Crystal	Symmetry	System	Functional	Remark	Formation energy [eV]
orthorhombic Al8 Cu2 Ir1 Ru1	C222	v_Cu (q = 0) center (next to 8 Al and 2 Ru), 36-atom cell, μi = μi(pure element)	r²SCAN+SOC	doubtful: it includes the strain energy of another functional's geometry	1.17
rhombohedral Ni1 Pd3 Se6	R3	v_Se (q = 0) center (site 1 of 2), 30-atom cell, μi = μi(pure element)	HSE06 hybrid DFT	doubtful: it includes the strain energy of another functional's geometry	0.73